| compound | system | functional | d_NN(Ir–As) at q = +2 [angstrom] | displacement of Ir from the lattice site in charge state +2 [angstrom] | d_NN(Ir–As) at q = 0 [angstrom] | displacement of Ir from the lattice site in charge state 0 [angstrom] | d_NN(Ir–As) at q = -1 [angstrom] | displacement of Ir from the lattice site in charge state -1 [angstrom] |
|---|---|---|---|---|---|---|---|---|
| cubic AlAs | Ir at the Al position | HSE06 hybrid DFT | 2.38 | 0.05 | 2.39 | 0.23 | 2.43 | 0.02 |